Computed values

1. ordered Ta<sub>0.5</sub>Nb<sub>0.5</sub>N (space group Pmm2): DFT-PBEsol longest N–neighbour distance in the first coordination sphere 2.229 Å
2. In<sub>2</sub>Al<sub>3</sub>NP<sub>4</sub> (space group Cm), (010)-plane biaxial strain: -2%: DFT-PBEsol longest N–neighbour distance in the first coordination sphere 2.184 Å, lattice strain Δd/d<sub>0</sub> of the (010) planes 1.462 %
3. Nb2CN (space group Pmm2): DFT-PBE longest N–neighbour distance in the first coordination sphere 2.268 Å
4. WMoN2 (space group Imm2): DFT-PBE longest N–neighbour distance in the first coordination sphere 2.246 Å
5. ordered Hf<sub>0.25</sub>Zr<sub>0.375</sub>Ti<sub>0.375</sub>N (space group P2/m), (001)-plane biaxial strain: -4.5%: DFT-PBEsol longest N–neighbour distance in the first coordination sphere 2.339 Å, lattice strain Δd/d<sub>0</sub> of the (001) planes 1.806 %
6. ordered Sc<sub>0.75</sub>In<sub>0.25</sub>N (space group Cmmm), (001)-plane biaxial strain: +2.4%: DFT-PBEsol longest N–neighbour distance in the first coordination sphere 2.391 Å, lattice strain Δd/d<sub>0</sub> of the (001) planes -1.094 %
7. ordered Ge<sub>1.5</sub>Si<sub>1.5</sub>N<sub>4</sub> (space group C2), (010)-plane biaxial strain: +0.75%: DFT-PBE longest N–neighbour distance in the first coordination sphere 1.894 Å, lattice strain Δd/d<sub>0</sub> of the (010) planes -0.796 %
8. VWN<sub>2</sub> (space group Imm2): DFT-r2SCAN longest N–neighbour distance in the first coordination sphere 2.135 Å
9. HfWN<sub>2</sub> (space group P-6m2), at 8 GPa: DFT-r2SCAN (remark: doubtful) longest N–neighbour distance in the first coordination sphere 2.573 Å
10. Ta<sub>2</sub>NS (space group Amm2), -1.2% axial strain in the [010] direction: DFT-PBEsol longest N–neighbour distance in the first coordination sphere 2.293 Å, average strain perpendicular to the loading direction 0.331 %
11. GaAlN2 (space group Cm), -1.2% biaxial strain in the (001) plane: DFT-PBE longest N–neighbour distance in the first coordination sphere 1.979 Å, lattice strain Δd/d<sub>0</sub> of the (001) planes 0.825 %
12. ZrTi<sub>5</sub>N<sub>6</sub> (space group C2/m), +0.5% axial strain in the [100] direction: DFT-PBEsol longest N–neighbour distance in the first coordination sphere 2.199 Å, average strain perpendicular to the loading direction -0.120 %
13. MgScGaSnN4 (space group Pm), +2.4% biaxial strain in the (100) plane: DFT-PBEsol longest N–neighbour distance in the first coordination sphere 2.148 Å, lattice strain Δd/d<sub>0</sub> of the (100) planes -2.647 %
14. Hf<sub>2</sub>Ti<sub>3</sub>Mo<sub>3</sub>N<sub>8</sub> (space group Pm), at 15 GPa: DFT-PBE longest N–neighbour distance in the first coordination sphere 2.400 Å, relative change in volume ΔV/V<sub>0</sub> -5.040 %
15. Ga<sub>3</sub>P<sub>2</sub>N (space group Cc), +1% axial strain in the [100] direction: DFT-PBEsol longest N–neighbour distance in the first coordination sphere 2.033 Å, average strain perpendicular to the loading direction -0.234 %
16. YInN2 (space group P21/m), +1.5% biaxial strain in the (010) plane: DFT-r2SCAN longest N–neighbour distance in the first coordination sphere 2.526 Å, lattice strain Δd/d<sub>0</sub> of the (010) planes -1.065 %